Computed values

According to HSE, Rb2ZrBr3Cl3 [Fmm2] has a mean nearest-neighbor distance dNN(Cl) of 2.453 Å.